| compound | symmetry | system | theory | remark | result |
|---|---|---|---|---|---|
| Ba2PtCu | R3m | -2.25% biaxial strain in the (0001) plane, other dimensions held | HISS | - | average DOS within approximately ±0.2 eV of the Fermi level 0.784 states/eV per atom; average Fermi velocity 3.734 10⁵ m/s; E_strain 9.768 meV/atom; mean biaxial stress (tension positive) -1.857 GPa |
| PuB2C | No. 166 | +4.5% biaxial strain in the (10-10) plane | r²SCAN | - | average DOS within approximately ±0.4 eV of the Fermi level 0.659 states/eV per atom; spin polarization ratio near the Fermi energy 66.24 %; max. atomic spin moment m_s 4.482 μB |
| Sr4Hf3O10 | I4/mmm | at 10 GPa | r²SCAN | - | a-axis lattice constant 4.026 Å; c-axis length 28.52 Å; density 7.516 g cm⁻³; avg. NN distance r_NN 2.152 Å; minimum first-shell distance around Hf 2.013 Å; longest center-to-vertex distance in the Hf coordination polyhedron 2.042 Å |
| WTa3SeTe7 | No. 160 | - | r2SCAN+rVV10 | - | calculated band gap 0.0 eV |
| Al3In3P4As2 | No. 156 | +3% biaxial strain in the (0001) plane | PBEsol+D3 | - | calculated E_g (direct) 0.781 eV |
| SiC2N4 | No. 224 | +3% biaxial strain in the (001) plane, other dimensions held | r²SCAN | - | E_strain 24.11 meV/atom; mean biaxial stress (tension positive) 6.122 GPa |
| SnMo2C | No. 160 | - | optB88-vdW | doubtful: it includes the strain energy of another functional's geometry | E_form 0.0 eV/atom |
| Ga2Ru3B2 | No. 65 | +3.6% uniaxial strain along [001] | r²SCAN | - | a-axis lattice constant 3.012 Å; unit-cell parameter b 17.54 Å; c-axis length 3.020 Å; density 9.664 g cm⁻³; avg. NN distance r_NN 2.238 Å; minimum first-shell distance around Ru 2.276 Å |